| crystal | space group | system | method | remark | result |
|---|---|---|---|---|---|
| W2Mo2S5Te3 | P3m1 | neutral O interstitial, 48-atom cell | DFT (LDA) | doubtful: the cells may differ in a second way, such as a distortion that only some of them made, so their differences needn't come from the stated change | computed energy of the lowest unoccupied state relative to the highest occupied state 0.000 eV |
| HgInAsSe | R3m | - | hybrid DFT (HSE06) | - | computed energy of the lowest unoccupied state relative to the highest occupied state 0.199 eV |
| magnesium metagermanate ilmenite | - | magnesium-site erbium, 1 of 8 replaced | HSE12s | - | computed energy of the lowest unoccupied state relative to the highest occupied state 0.000 eV |
| Hf₂TiGeO₈ | P2 | neutral interstitial titanium, periodic cell with 36 atoms | HISS | - | computed energy of the lowest unoccupied state relative to the highest occupied state 2.475 eV; total magnetic moment per cell 2 μB; max. atomic spin moment m_s 0.736 μB |
| Al₆C₃N₂ | R3̄m | aluminum-site cobalt (next to 3 C), 1 of 18 replaced | hybrid DFT (HSE06) | - | computed energy of the lowest unoccupied state relative to the highest occupied state 0.000 eV; max. atomic spin moment m_s 1.675 μB |
| Y₃RuI₃ | P2₁/m | yttrium-site scandium (12-fold site), 1 of 12 replaced | vdW-DF | - | computed energy of the lowest unoccupied state relative to the highest occupied state 0.000 eV |
| CuSnBi | F-43m | neutral Bi-on-Cu antisite, 24-atom cell | DFT (r2SCAN) | - | computed energy of the lowest unoccupied state relative to the highest occupied state 0.000 eV |
| Zn₂V₃O₈ | C2/m | - | HISS | - | computed energy of the lowest unoccupied state relative to the highest occupied state 2.934 eV; max. atomic spin moment m_s 0.869 μB |
| CdHg₆SeTe₆ | Imm2 | mercury-site gallium (site 1 of 3), 1 of 12 replaced | hybrid DFT (HSE06) | - | computed energy of the lowest unoccupied state relative to the highest occupied state 0.000 eV |
| InGa₂AlSe₄ | P3m1 | aluminum-site lead (next to 1 In and 3 Se), 1 of 6 replaced | DD-r2SCANH | - | computed energy of the lowest unoccupied state relative to the highest occupied state 0.628 eV; total magnetic moment per cell 1 μB; max. atomic spin moment m_s 0.120 μB |
| In3PAsSb | Pm | S substituting for As (site 1 of 2), 1 in 4 | hybrid DFT (HSE06) | - | computed energy of the lowest unoccupied state relative to the highest occupied state 0.000 eV |
| Ruddlesden–Popper NaNdTiO₄ | P4/nmm | - | hybrid DFT (HSE06) | - | computed energy of the lowest unoccupied state relative to the highest occupied state 4.062 eV; max. atomic spin moment m_s 2.830 μB |
| BaCaHf2O6 | Imm2 | N substituting for O (site 2 of 3), 1 in 18 | DD-RSH-CAM | - | computed energy of the lowest unoccupied state relative to the highest occupied state 3.558 eV; total magnetic moment per cell 1 μB; max. atomic spin moment m_s 0.577 μB |
| strontium molybdate (SrMoO₄) | P2₁/c | molybdenum-site vanadium, 1 of 4 replaced | HISS | - | computed energy of the lowest unoccupied state relative to the highest occupied state 3.706 eV; total magnetic moment per cell 1 μB; max. atomic spin moment m_s 0.815 μB |
| MgCd₆HgTe₈ | Pm | tellurium-site bismuth (site 7 of 8), 1 of 16 replaced | HSE12s | - | computed energy of the lowest unoccupied state relative to the highest occupied state 0.000 eV |
| tetragonal copper cadmium germanium selenide | - | - | HISS | - | computed energy of the lowest unoccupied state relative to the highest occupied state 1.467 eV |
| stannite Cu₂HgSnS₄ | - | copper-site magnesium, 1 of 8 replaced | DFT-PBEsol | - | computed energy of the lowest unoccupied state relative to the highest occupied state 0.000 eV |
| Sc₂CdSnO₆ | R3 | neutral scandium monovacancy (site 1 of 2), periodic cell with 40 atoms | HISS | - | computed energy of the lowest unoccupied state relative to the highest occupied state 2.670 eV; total magnetic moment per cell 3 μB; max. atomic spin moment m_s 0.773 μB |
| In₂Al₃P₂As₃ | Cm | neutral aluminum on the phosphorus site (next to 4 Al), periodic cell with 30 atoms | hybrid DFT (HSE06) | - | computed energy of the lowest unoccupied state relative to the highest occupied state 0.000 eV |
| La2YLuO6 | R3 | neutral Lu interstitial, 30-atom cell | BLYP | - | computed energy of the lowest unoccupied state relative to the highest occupied state 0.000 eV |
| RbNaPb₂As₂ | P3m1 | lead-site antimony (site 2 of 2), 1 of 8 replaced | DFT-PBEsol | - | computed energy of the lowest unoccupied state relative to the highest occupied state 0.000 eV |
| WMoS₂Se₂ | Pmm2 | neutral molybdenum on the selenium site (next to 2 Mo and 1 W), periodic cell with 24 atoms | hybrid DFT (HSE06) | - | computed energy of the lowest unoccupied state relative to the highest occupied state 0.196 eV; total magnetic moment per cell 2 μB; max. atomic spin moment m_s 1.948 μB |
| VP₂O₇ | C2/c | vanadium-site niobium, 1 of 4 replaced | hybrid DFT (HSE06) | - | computed energy of the lowest unoccupied state relative to the highest occupied state 1.075 eV; total magnetic moment per cell 4 μB; max. atomic spin moment m_s 0.827 μB |
| InGaAlP₃ | Pm | gallium-site lead (site 1 of 2), 1 of 4 replaced | MS1 | - | computed energy of the lowest unoccupied state relative to the highest occupied state 0.000 eV |
| SrCaTi₂N₄ | P4mm | neutral interstitial strontium, periodic cell with 32 atoms | PBEsol0 | - | computed energy of the lowest unoccupied state relative to the highest occupied state 0.000 eV |
| lithium oxide (Li₂O) | Fm3̄m | oxygen-site germanium, 1 of 16 replaced | HLE16 | - | computed energy of the lowest unoccupied state relative to the highest occupied state 0.000 eV |
| Hf₂SnS₅Se | P3m1 | selenium-site phosphorus, 1 of 4 replaced | rev-vdW-DF2 | doubtful: the moment doesn't fit the electron count, so bands are partly filled on this k-mesh | computed energy of the lowest unoccupied state relative to the highest occupied state 0.000 eV |
| Ge₁₁Si | C2 | neutral silicon monovacancy, periodic cell with 48 atoms | GFN1-xTB (tight binding) | - | computed energy of the lowest unoccupied state relative to the highest occupied state 0.000 eV |
| Nb₃Ga₂C | P4₁32 | niobium-site tungsten, 1 of 12 replaced | hybrid DFT (HSE06) | - | computed energy of the lowest unoccupied state relative to the highest occupied state 0.000 eV |
| chalcopyrite cadmium germanium arsenide | I4̄2d | - | MS2 | - | computed energy of the lowest unoccupied state relative to the highest occupied state 0.047 eV |
| cesium octahydrotriborate (CsB₃H₈) | Cmcm | neutral hydrogen monovacancy (site 1 of 3), periodic cell with 72 atoms | DFT (LDA) | - | computed energy of the lowest unoccupied state relative to the highest occupied state 0.446 eV |
| SnSi₂ | Pm | neutral silicon monovacancy (site 3 of 8), periodic cell with 24 atoms | DFT (r2SCAN) | - | computed energy of the lowest unoccupied state relative to the highest occupied state 0.000 eV |